Simulation summary

Compound	Functional	Theoretical energy band gap [eV]	observed
beta-GaN	DFT-LDA	1.8	band gap = 3.3 eV (zincblende, 0 K)